We ran DFT-PBEsol on Ag5Co2S4Br (space group Imm2) and found that its D_calc is 6.703 g/cc, its mean nearest-neighbour distance is 2.424 Å, its a is 8.434 Å, its lattice parameter b is 8.460 Å, its unit-cell parameter c is 6.008 Å and its mean distance between the Ag site and its first-shell neighbors is 2.937 Å.
We ran DFT-r2SCAN on HfZrTiN3 (space group P21/m) and found that its D_calc is 8.988 g/cc, its mean nearest-neighbour distance is 2.203 Å, its a is 5.491 Å, its lattice parameter b is 3.155 Å, its unit-cell parameter c is 7.670 Å and its β (conventional cell) is 90.11 °.
When Mg3O7SnZn3 (space group R3m, no. 160) is calculated with DFT-r2SCAN, the D_calc is 4.724 g/cc, the mean nearest-neighbour distance is 1.993 Å, the a is 3.234 Å, the unit-cell parameter c is 58.17 Å and the ⟨d⟩ from the Sn site to its 4 NNs is 2.302 Å.
When CeRu2Si2 (space group I4/mmm, no. 139) is calculated with DFT-PBEsol, the D_calc is 7.989 g/cc, the mean nearest-neighbour distance is 2.530 Å, the a is 4.155 Å, the unit-cell parameter c is 9.595 Å and the ⟨d⟩ from the Ce site to its 16 NNs is 3.185 Å. Experiment gives it a = 4.192, c = 9.78 Å (ThCr2Si2 type).
When B2 MnNi (space group Pm-3m, no. 221) (+1% uniaxial deformation along [001]) is calculated with DFT-PBEsol, the D_calc is 7.984 g/cc, the mean nearest-neighbour distance is 2.485 Å, the shortest bond length from Mn to its first coordination sphere is 2.485 Å, the longest Mn–neighbour distance in the first coordination sphere is 2.485 Å and the average transverse strain is -0.485 %.
When Au2MgS2SeSiTe (space group Cc, no. 9) is calculated with DFT-r2SCAN, the D_calc is 6.005 g/cc, the mean nearest-neighbour distance is 2.352 Å, the a is 11.49 Å, the lattice parameter b is 8.077 Å, the unit-cell parameter c is 8.548 Å and the β (conventional cell) is 90.84 °.
When Au4Mg3Ta (space group P4/mmm, no. 123) is calculated with DFT-r2SCAN, the D_calc is 12.46 g/cc, the mean nearest-neighbour distance is 2.833 Å, the a is 3.102 Å, the unit-cell parameter c is 14.43 Å and the ⟨d⟩ from the Ta site to its 14 NNs is 3.052 Å.
When Co4FeZn (space group C2/m, no. 12) is calculated with DFT-PBEsol, the D_calc is 9.082 g/cc, the mean nearest-neighbour distance is 2.418 Å, the a is 10.53 Å, the lattice parameter b is 2.514 Å, the unit-cell parameter c is 5.083 Å and the β (conventional cell) is 104.1 °.